compound; symmetry; method; magnetization M [Bohr magnetons per atom]
GeSi₂N₄; R-3, #148; r2SCAN+rVV10; 0.00
Co₂VO₅; C2/m, #12; r2SCAN+U; 0.88
Hf3Zn11; Immm; DFT-r2SCAN; 0.00
CaZrO₂; P6₃/mmc, #194; DFT-r2SCAN; 0.00
Nb₄Si; P2₁/m, #11; DFT-r2SCAN; 0.00
L12 ScRh₃; -; DFT-r2SCAN; 0.00
MgSc₂WTe₆; P1, #1; r2SCAN+rVV10; 0.00
Li₁₆FeTi₆NbSi₈O₃₉(O₂); Pm, #6; DFT-r2SCAN; 0.00
Ni₁₂Ga₇GeAs₄; Pm, #6; DFT-r2SCAN; 0.00
Rb₄Al₄Si₁₉; R3c, #161; LAK; 0.00
PdSe₂O₇; I4/m, #87; vdW-DF-cx; 0.00
B₆Sb; R-3m, #166; DFT-r2SCAN; 0.00